Calculated properties

PdTeSe (P2₁3)
functional: r²SCAN
total magnetic moment per atom: 0.0 Bohr magnetons per atom

HfMo₂Al (Fm3̄m)
functional: r²SCAN
total magnetic moment per atom: 0.0 Bohr magnetons per atom